DFT results

NiV11O18 (P1) was studied in r²SCAN+U, where its density equals 4.98 g/cm³.
Within r2SCAN, Y4NiRh (C2/c) (remark: elastically unstable) is found to have a density of 5.74 g/cm³.
Within r2SCAN, mu-Ta6Co7 is found to have a density of 14.2 g/cm³.
Mn2CrF6 (P42/mnm) was studied in r²SCAN+U, where its density equals 3.92 g/cm³.
MgVF5 (C2/c) was studied in r²SCAN+U (remark: elastically unstable), where its density equals 3.29 g/cm³.
Within r2SCAN, Ca2Ag3Zn4Al (P-4m2) is found to have a density of 5.78 g/cm³.
Ag3In(PO4)2 (C2/m) was studied in r2SCAN, where its density equals 5.90 g/cm³.
Within r²SCAN+rVV10, La2Co2Si (R-3m) (remark: elastically unstable) is found to have a density of 6.26 g/cm³.
MgMn3Ru3P4 (P-6m2) was studied in r2SCAN, where its density equals 6.88 g/cm³.
SrZnSb2 (Pnma) was studied in r²SCAN+rVV10, where its density equals 5.96 g/cm³.
Within r²SCAN+U, K2VF5·H2O (C2/c) is found to have a density of 2.69 g/cm³.
Within r²SCAN+rVV10, mercury(II) hydroxide nitrate (Hg(NO3)(OH)) (P21/c) (remark: elastically unstable) is found to have a density of 5.73 g/cm³.
Within r²SCAN+U, Na3TiP3O9N (P1) is found to have a density of 2.82 g/cm³.
Within r2SCAN, Mg2MnTaN4 (P2/m) is found to have a density of 6.97 g/cm³.
LaCuP2 (P4/nmm) was studied in r2SCAN, where its density equals 5.78 g/cm³.
La2Ni3CuSn4 (P-4m2) was studied in r2SCAN, where its density equals 8.02 g/cm³.
Within r²SCAN+U, ZnFe2AsO4 (C2/c) is found to have a density of 5.77 g/cm³.
K2Mn(SO4)F3 (Pbcn) was studied in r²SCAN+U (remark: elastically unstable), where its density equals 2.88 g/cm³. As measured, K2Mn(SO4)F3 (Pbcn) has a density of 2.87 g/cm³ (single crystal, X-ray density).
YHf2Co9 (R-3m) was studied in r2SCAN, where its density equals 9.96 g/cm³.
Within r2SCAN, Sr2NiZn4Ga3 (P-4m2) is found to have a density of 6.00 g/cm³.
Within r2SCAN, LaAgTiO4 (P4/nmm) (remark: elastically unstable) is found to have a density of 6.37 g/cm³.
Ba2Ag2CoO2Se2 (I4/mmm) was studied in r2SCAN, where its density equals 6.84 g/cm³.
cobalt trifluoride (CoF3) (I4/mcm) was studied in r²SCAN+U, where its density equals 3.49 g/cm³. Measurements on CoF3 (hexagonal, R-3c) find a density of 3.88 g/cm³.
Within r2SCAN, La7Y2 (P-62m) is found to have a density of 5.72 g/cm³.